Computed values

## Cu monomer on W(110) with a quarter of the first-layer atoms replaced by Sn
transition-state theory on RPBE with r2SCAN+rVV10's prefactor results
remark: not checked against measurements; the added element's arrangement is assumed
Γ_hop per path in the easiest direction at 25 °C: 27 s⁻¹
Γ_hop per path in the easiest direction at 100 °C: 4700 s⁻¹
Γ_hop per path in the easiest direction at 250 °C: 1.7e+06 s⁻¹
Γ_hop per path in the easiest direction at 400 °C: 4.4e+07 s⁻¹

## post-reaction complex for the gas-phase silyl transfer MoCl4 + Si2H6 → Mo(SiH3)Cl3 + SiH3Cl, triplet
PW6B95-D3(BJ)//ωB97X-D3(BJ) results
remark: not checked against measurements
relative enthalpy ΔH at 298 K (isolated reactants taken as zero): -15.7 kJ/mol

## surface reaction [Mo(CH3C(CH2)(CH3)N)((CH3)3CN)]_ad → [Mo((CH3)3CN)]_ad + [CH3C(CH2)(CH3)N]_ad on the (321) facet of Mo
RPBE//rev-vdW-DF2 results
remark: this method puts whole depositions too far uphill
ΔE_rxn (species adsorbed separately): 0.30 eV

## gas-phase ion-pair formation e⁻ + GaCl2(OiPr) → GaCl2⁻ + OiPr⁺ (rearranged) + e⁻
ωB97M-V//ωB97X-D3(BJ) results
remark: not checked against measurements
reaction threshold energy from thermochemistry at 0 K: 6.14 eV

## the reaction SiN(CH3)2* → N(CH3)2* + Si* on Si-terminated TaSi2(10-12)
RPBE//rev-vdW-DF2 results
energy barrier for the surface reaction from the adsorbed initial state: 0.96 eV

## CeF5(OH)³⁻ (aq), octahedral, doublet
B3LYP-D4/C-PCM with no outer waters results
minimum Ce–F bond length: 2.333 Å
longest bonded Ce–F distance: 2.342 Å
r(Ce-OH): 2.411 Å

## gas-phase dissociative ionization e⁻ + SnCp(OH) → SnCp⁺ + OH + 2 e⁻
ωB97M-V//ωB97X-D3(BJ) results
remark: not checked against measurements
reaction threshold energy from thermochemistry at 0 K: 9.12 eV

## amorphous InGaZnO4 of low density (5.24 g/cm³), O atom (bonded to 2 In and 2 Zn; 3.94 Å from the defect) at an O vacancy holding one H (charge -1; as H on metal; the missing O was bonded to 2 In and 2 Zn; nearest metals Zn at 2.1 Å, In at 2.2 Å, In at 2.3 Å, Zn at 2.3 Å and Ga at 3.4 Å)
LAK on r2SCAN geometries results
remark: such values missed their lab check; a learned potential made the glass; it may ionize in a larger cell; metals trap two of the electrons, and in HSE06 such forms are almost never as stable as charge +1
nuclear quadrupole coupling constant C_Q of ¹⁷O: 4.15 MHz

## bare Pt(111), reaction [C5H6O2]H* + MoCl5 → [C5H6O2]MoCl4* + HCl at a full inhibitor layer of acetylacetone (enol) (bound by Hacac → C5H7O2* + ½ H2; 2.4 per nm²), 1.67 nm² cell, gas at 10 Pa
transition-state theory on rev-vdW-DF2//r2SCAN+rVV10 results
remark: not checked against measurements; with estimated vibrations
log10 of the net rate per site in s⁻¹ at 250 °C, for this reaction in the absence of competing ones: -2.9
log10 of the net rate per site in s⁻¹ at 400 °C, for this reaction in the absence of competing ones: -2.5
log10 of the net rate per site in s⁻¹ at 550 °C, for this reaction in the absence of competing ones: -2.3

## amorphous In-Ga-Zn oxide (In:Ga:Zn = 1:3:2), Ga atom (bonded to 4 O at 1.81 to 1.90 Å) (the lower in coupling of 2 such), defect-free, quenched sample 2
HSE06 on r2SCAN geometries results
remark: such values missed their lab check; a learned potential made the glass
⁷¹Ga C_Q: -11.5 MHz

## gaseous GaFI2, name: fluorodiiodogallium
ωB97X-D3(BJ) results
harmonic vibrational frequency of mode 1 of 6 (ascending order): 66 1/cm
harmonic vibrational frequency of mode 2 of 6 (ascending order): 131 1/cm
harmonic vibrational frequency of mode 3 of 6 (ascending order): 145 1/cm
harmonic vibrational frequency of mode 4 of 6 (ascending order): 220 1/cm
harmonic vibrational frequency of mode 5 of 6 (ascending order): 329 1/cm
harmonic vibrational frequency of mode 6 of 6 (ascending order): 696 1/cm

## CHCHCHCHC on Al-terminated γ-TiAl(110)
r2SCAN+rVV10//rev-vdW-DF2 results
remark: the same calculation in rev-vdW-DF2 missed its lab check; the slab's lower magnetic state isn't used
formation energy referenced to gas-phase CH4 and H2: 5.46 eV

## Si nitride Si-N bond cleavage by HF + H3O⁺ (Si(NHSiH3)(NH2)2-NHSiH3 cluster, water as solvent), 3 further explicit waters, etchant at 1 mol/L, its parts already together, associative path
ωB97M-V/C-PCM//B3LYP-D4 results
remark: this method missed its lab check
Gibbs free energy of the reactant complex relative to the separated reactants at 25 °C: -32.5 kJ/mol
first transition-state free energy referenced to the reactants at infinite separation (silicon–fluorine bond formation, 25 °C): -17.8 kJ/mol
G(first intermediate, adduct) − G(separated reactants) at 25 °C: -115.4 kJ/mol
Gibbs free energy of TS2 (Si–O bond formation) relative to the separated reactants at 25 °C: -59.7 kJ/mol
G_rel of intermediate 2 (adduct, 25 °C, reference: reactants at infinite separation): -89.1 kJ/mol
Gibbs free energy change for forming the third intermediate (adduct) from the isolated reactants at 25 °C: -62.1 kJ/mol

## hydrogenated amorphous silicon nitride (SiN:H) with 20% H (modelled as Si44N62H26), one NH3 molecule
r2SCAN+rVV10 results
remark: not checked against measurements; the glass is a bond-switching model; for the intact gas, which may also react with the glass; in some cells a lower path may be missing, or counted from a lower form of the glass
migration barrier from the lowest-energy site to the highest saddle point on the most favorable path through the glass, median across 5 simulation cells: 2.58 eV
median ZPE-corrected diffusion barrier over 5 cells, from the most stable site to the highest point of the easiest path through the amorphous network: 2.55 eV

## gaseous CCl2Br2, name: dibromodichloromethane
ωB97X-D3(BJ) results
Hirshfeld charge on C: 0.00 e
partial charge per Cl atom (Hirshfeld): -0.01 e
partial charge per Br atom (Hirshfeld): 0.01 e

## copper [Fm-3m, cubic], freestanding (111) thin film (t = 0.62 nm), 3 atomic layers, 300 K, current along [10-1]
RPBE on rescaled r2SCAN geometries results
remark: not checked against measurements
ballistic Landauer conductance per width: 9.96 G₀/nm
Sharvin conductance per unit area: 1.21 ×10¹⁵ S/m²
ratio of ballistic conductance per cross-sectional area to that of the bulk: 1.09
conductivity relative to bulk at the same constant relaxation time: 1.04

## monoclinic hafnia [P21/c, monoclinic], Ta at an interstitial site, charge +2, spin 1/2, about C1 symmetry, nucleus: Ta with 7 O at 2.07 to 2.39 Å and 2 Hf at 2.54 to 2.76 Å, part of the defect and with the most spin
HSE06 results
remark: transition-metal guests' couplings missed their lab check; the orbital term is left out, and may be large; the isotropic part lacks core polarization; in a test radical the isotropic part was over 25% off the all-electron value
dipolar hyperfine coupling constant of ¹⁸¹Ta (T in A∥ = a_iso + 2T): 64.9 MHz

## a-InGaZnO (In:Ga:Zn = 5:1:6), O atom (of a hydroxyl; neighbours Ga at 2.05 Å (which has 5 O), Zn at 2.12 Å (5 O), In at 2.22 Å (5 O); H at 0.984 Å; 0.98 Å from the defect) at interstitial H (charge +1; as a hydroxyl; nearest metals Zn at 2.6 Å, Ga at 2.7 Å, Zn at 2.8 Å, Zn at 2.8 Å and In at 2.9 Å), 1 eV broadening, energy scale calibrated to ZnO's measured peak
LAK with a full core hole on r2SCAN geometries results
remark: such values missed their lab check; a learned potential made the glass
rising-edge energy at 0.25 Mb in the O K-edge absorption spectrum: 533.66 eV
intensity-weighted mean energy of the O K-edge absorption (528–548 eV): 539.43 eV
O K-edge NEXAFS peak position (1st of 3): 536.5 eV
absorption peak position E_peak at the O K edge (peak 2 of 3): 538.3 eV
energy position of peak 3 of 3 in the O K-edge absorption spectrum: 544.3 eV

## gas-phase ion-pair dissociation e⁻ + SiCl2Br2 → SiClBr2⁺ + Cl⁻ + e⁻
PBE0-D3(BJ)//ωB97X-D3(BJ) results
remark: not checked against measurements
reaction threshold energy from thermochemistry at 0 K: 8.68 eV

## ordered Hf0.5Zr0.5O2 [Cmmm, orthorhombic], substitutional Fe on the Hf site, in the growth that favours it most, with chemical potentials relative to the elements of -2.59 eV for Fe and -9.21 eV for Hf
r2SCAN with HSE06 band edges results
remark: the host itself is unstable; the chemical potentials are unsure; not checked against measurements
ΔE_f(q = +1) with the Fermi energy at the VBM: 0.67 eV
ΔE_f(q = 0) with the Fermi energy at the VBM: 1.74 eV
ΔE_f(q = -1) with the Fermi energy at the VBM: 2.94 eV
ΔE_f(q = -2) with the Fermi energy at the VBM: 6.31 eV
ΔE_f(q = -3) with the Fermi energy at the VBM: 11.45 eV
midgap formation energy: 0.29 eV

## cluster of 6 Cu atoms on Si(111) terminated by a single H on each top Si atom, lowest form found, unreacted with the surface
r2SCAN+rVV10 results
remark: this method missed its lab check; an atom lies within the surface; includes the cost of raising sunken adatoms to the surface; a larger cell may hold a lower, longer shape; rests on an intact structure that is metastable against reacting with the surface
−E_form per atom of the adsorbed cluster, relative to isolated adatoms (positive = stable): 0.52 eV
binding energy of one atom to the rest of the adsorbed cluster, relative to an isolated adatom (positive if bound): 1.12 eV

## interstitial H near the interface of nitrided SiO2 on the polar faces of 4H-SiC, 1.1 Å into the amorphous SiO2 from interface 1, the Si face, (0001), of 4H-SiC against nitrided SiO2, bonded to 1 C at charge +2, bonded to 1 Si at charge -1
HSE06 results
remark: one site in one model; shallow levels aren't counted
stable charge state at the VBM of 4H-SiC: 1 e
q(E_F = E_C), 4H-SiC: -1 e

## NH3* + Cl* → NH2* + HCl* over Rh(111) at an Cl precoverage of 4.0 per nm², 1.01 nm² cell
harmonic transition-state theory on RPBE//rev-vdW-DF2 results
remark: an adsorbed state may be short-lived; only an estimate, as no saddle converged
base-10 logarithm of the per-site reverse rate constant in s⁻¹ at 300 °C and unit coverages: 10.5

## process e⁻ + BH2(NH2) → BH2⁻ + NH2 (DEA, gas phase)
B2GP-PLYP-D3(BJ)//ωB97X-D3(BJ) results
remark: not checked against measurements; a ground state's spin is unsure
reaction threshold energy from thermochemistry at 0 K: 5.82 eV

## Co–O bond scission in CoO(Me-amd)* to form Co(Me-amd)* and O* on Co(0001), Me-amd: N,N'-dimethylacetamidinate
harmonic transition-state theory on optB88-vdW//rev-vdW-DF2 results
remark: the same calculation in rev-vdW-DF2 missed its lab check on barriers
log10 of the forward rate constant in s⁻¹ at 200 °C: 2.0
log10 of the forward rate constant in s⁻¹ at 300 °C: 3.8
log10 of the forward rate constant in s⁻¹ at 400 °C: 5.1
base-10 logarithm of the per-site reverse rate constant in s⁻¹ at 300 °C and unit coverages: 5.5

## Ge(100)-(2×1), with one H on each dimer atom, surface Ge atom (bonded to 3 Ge, and to Mo of the adsorbate; level with the adsorbate-free surface's top heavy atom) beside the adsorbed product of the step Ge-H* + MoO2Cl2 → Ge-MoO2Cl* + HCl, coverage 0.78 per nm²
r2SCAN ΔSCF on r2SCAN+rVV10 geometries results
remark: its lab check passed, but had no case like this; a 3p hole stands in for the 3d one; the product may have lower forms
Ge 3d5/2 core-level binding energy (CLBE, from the surface's pre-adsorption vacuum level, aligned to one measured peak): 33.62 eV
germanium 3d5/2 core-electron binding energy shift (ΔCEBE) from the same level in the substrate: -0.04 eV
initial-state term of ΔE_B(Ge 3d5/2) relative to the substrate line: -0.09 eV
Ge 3d5/2 core-level shift from the substrate line (final-state part only): 0.05 eV

## RuAl [Pm-3m], free-standing 1.05 nm thick (110) film, 5 atomic layers, with 7.9 F atoms/nm² adsorbed in an ordered layer on the top face, 300 K, current along [001]
PBEsol on rescaled r2SCAN geometries results
remark: not checked against measurements; functionals differ widely on its moments
ballistic Landauer conductance per width: 14.6 G₀/nm
Sharvin conductance per unit area: 1.07 ×10¹⁵ S/m²
ratio of ballistic conductance per cross-sectional area to that of the bulk: 0.837
conductivity relative to bulk at the same constant relaxation time: 0.609
G_bal/G_bal,clean along the same crystal direction: 0.915

## NH2/NH-terminated a-Si3N4 (4.3 NH2 nm⁻², 4.3 NH nm⁻²), C atom (bonded to 3 H and N; one of 6 alike) of intact adsorbed ZrCp(NMe2)3, coverage 0.86 per nm²
PBEsol ΔSCF on r2SCAN+rVV10 geometries results
remark: its lab check passed, but had no case like this; one small patch, and a learned potential made the glass; the surface is metastable, as it has a lower form; partly dissociated, with a bond stretched by over 18%; a bond of the surface opens
C 1s core-level binding energy (CLBE, from the surface's pre-adsorption vacuum level, aligned to one measured peak): 290.20 eV

## LiCaSi2 [Pnma, orthorhombic], r2SCAN structure, axes b < a < c
PBEsol + Boltzmann transport with a constant relaxation time results
remark: the same calculation in r2SCAN missed its lab check on Hall coefficients for a constant mean free path; so anisotropic that a polycrystal's value can lie far from the mean
normal Hall coefficient at 295 K (low field along a, negative for n-type conduction): 5.36 ×10⁻¹⁰ m³/C
low-field ordinary Hall constant at 295 K for a field applied along the b direction (positive if hole-like): 17.5 ×10⁻¹⁰ m³/C
ordinary Hall resistivity per unit field ρ_H/B at 295 K for weak B along c (negative for electron-like conduction): 4.29 ×10⁻¹⁰ m³/C
directional mean of the ordinary Hall coefficient for ω_cτ ≪ 1 at 295 K (R_H < 0 for electrons): 9.04 ×10⁻¹⁰ m³/C

## iridium monosilicide [Pnma, orthorhombic], Ir_Si–V_Si defect complex
r²SCAN results
remark: this method missed its lab check on diffusion in compounds; the perfect crystal would probably distort at 0 K; the crystal distorts easily, so it may depend on the cell; may not be converged with the cell's size
effective energy of formation of the defect at 300 °C, stoichiometric crystal: 3.27 eV

## Li2RhGa [F-43m]
r2SCAN + SOC results
remark: not checked against measurements
ρλ at constant λ: 9.60 ×10⁻¹⁶ Ω m²

## rutile TiO2 with 2 V for Ti and 2 N for O in 8 formula units, lowest arrangement found, stress-free, space group P1, the ideal rutile cell's axes a ≤ b, single domain at 0 K and fixed strain
PBEsol results
remark: the same calculation in r2SCAN+rVV10 missed its lab check; the cell is polar, so this may be a frozen ferroelectric's response; undoped rutile TiO2 comes out much too soft
static relative permittivity ε_r (lowest principal value): 67.3
second-largest eigenvalue of the total (electronic + ionic) dielectric tensor: 74.2
largest eigenvalue of the static dielectric tensor: 85.6